Simulation summary

MoPt2W [Pmm2] was studied in DFT-r2SCAN, where its shear modulus equals 155.2 GPa and its Young's modulus equals 399 GPa.
Within DFT-r2SCAN, dolomite-type BaTi(BO3)2 [R-3] is found to have a shear modulus of 47.4 GPa and a Young's modulus of 124 GPa.